First-principles data

Ag3Bi7S12 in C2/m, #12 by r2SCAN → elastic stiffness C11 55.5 GPa, elastic stiffness C12 29.0 GPa, elastic stiffness C13 38.6 GPa, elastic stiffness C22 85.3 GPa, elastic stiffness C23 29.0 GPa, elastic stiffness C33 86.2 GPa